{"compound": "TaNb5C4", "space_group": "C2/m", "system": "(001) surface", "method": "r²SCAN+rVV10", "work function φ [eV]": 3.38}
{"compound": "CdZn7In8Al8O32", "space_group": "Fmm2", "method": "r²SCANh", "calculated E_g^SOC [eV]": 3.09, "density [g/cm³]": 5.70, "energy relative to the most stable decomposition products [meV/atom]": 98}
{"compound": "Fe3Pt3V2", "space_group": "#123", "method": "r2SCAN", "remark": "the magnetic order is undecided", "highest magnetic moment on any atom [μ_B]": 3.09, "magnetization [T]": 0.00, "abs((N_↑ − N_↓)/(N_↑ + N_↓)) at E_F [%]": 0.00, "energy gain of the FM state over the most stable alternative spin configuration [meV per magnetic atom]": -4}
{"compound": "Mg2O5S", "space_group": "#12", "method": "r²SCAN+rVV10", "G-modulus [GPa]": 37, "modulus of elasticity [GPa]": 92}
{"compound": "Ti3CrCo2", "space_group": "P-3m1", "system": "no spin", "method": "r²SCAN+rVV10", "E_form [eV atom⁻¹]": -0.19}
{"compound": "C2N3Ti8", "space_group": "#12", "method": "r2SCAN", "incompressibility [GPa]": 192}
{"compound": "CeSn3(111) slab", "space_group": "#221", "method": "RPBE", "ΔE_H (RPBE) [eV]": 0.46, "E_ads of OH (RPBE) [eV]": -0.90, "RPBE-calculated ΔE_ads(H) − ΔE_ads(OH) [eV]": 1.36}
{"compound": "Gd2NiRu3", "space_group": "#194", "method": "r2SCAN", "highest magnetic moment on any atom [μ_B]": 7.15, "magnetization [T]": 1.53, "abs((N_↑ − N_↓)/(N_↑ + N_↓)) at E_F [%]": 18, "energy gain of the FM state over the most stable alternative spin configuration [meV per magnetic atom]": 22}
{"compound": "La2GaSb4", "space_group": "P-4m2", "method": "r²SCAN+rVV10", "E_form [eV atom⁻¹]": -0.91}
{"compound": "Mg4Mo2O9", "space_group": "#15", "method": "HSE06, on the structure from r²SCAN, of the electrons alone, at long wavelengths", "birefringence": 0.095, "index of refraction (n)": 2.029}
{"compound": "C2SiV4", "space_group": "#63", "method": "r2SCAN", "elongation of the equilibrium crystal shape": 1.2, "ECS flatness": 1.04, "Wulff area fraction of the main facet family [%]": 61, "surface energy weighted by Wulff facet area fractions [J/m^2]": 2.27, "nanoparticle formation energy (size 5 nm) [eV atom⁻¹]": -0.400, "sphericity (Wulff construction)": 0.87}
{"compound": "S3Sb4", "space_group": "#166", "method": "r²SCAN+D4", "incompressibility [GPa]": 32}